DFT results

Formula & Theory & Result \\
\hline
a Σ13(320) grain boundary in Cu with S in hole 1 and S for its tight atom, in a 2-fold cell & PET-MAD (a learned potential) & energy of segregation per defect -0.508 eV; GB expansion e$_{GB}$ 0.890 Å \\
(11$\bar{2}$1) grain boundary in Ru with C at interstitial sites 1 and 2 & PET-MAD (a learned potential) & energy of segregation per defect -0.11 eV; grain boundary excess energy 0.512 J/m^2; GB expansion e$_{GB}$ 0.545 Å \\
a Σ13(134) grain boundary in Cu with C in hole 1 and C for its tight atom & DFT (r2SCAN) & energy of segregation per defect -1.31 eV; grain boundary excess energy -0.326 J/m^2; GB expansion e$_{GB}$ 0.622 Å \\